{"formula": "ZnSnP14", "sg": "Pnma", "case": "holes", "xc": "hybrid DFT (HSE06)", "Seebeck coefficient at 600 K and a carrier concentration of 1e+18 cm⁻³ [μV K⁻¹]": 698, "Seebeck coefficient at 600 K and a carrier concentration of 1e+19 cm⁻³ [μV K⁻¹]": 499, "Seebeck coefficient at 600 K and a carrier concentration of 1e+20 cm⁻³ [μV K⁻¹]": 303, "Seebeck coefficient at 600 K and a carrier concentration of 1e+21 cm⁻³ [μV K⁻¹]": 117}
{"formula": "Sr3CaMn2O5S2", "sg": "I-4m2", "case": "at 300 K", "xc": "DFT (r2SCAN)", "frequency below which phonons contribute 50% of κL in 100 nm grains [1/cm]": 95, "frequency below which phonons contribute 90% of κL in 100 nm grains [1/cm]": 302}